Simulation summary

Compound	Theory	Relative total energy (R3m phase taken as zero) [meV per atom]
beta-SiC	EDIP (force field)	0.00